r2SCAN+rVV10 predicts that the band of the Si-O stretch of O bonded to Al and Si (mixed with the Al-O stretch of O bonded to Al and Si; one mode per cell) at the reacting site after the step Al-O-H* + Hf(NMe2)4 → Al-O-Hf(NMe2)3* + HNMe2 (earlier: AlMe3 monomer binds at O-H and loses Me as CH4, then H2O replaces the grafted group's Me with OH, releasing CH4 (twice)) on (101) surface of α-cristobalite SiO2 with 4.9 Q³ silanols/nm² (cell area 1.6 nm²) (remark: not checked against measurements; the product may have lower forms) has an infrared intensity (per cell, field normal to the surface) of 120 km/mol.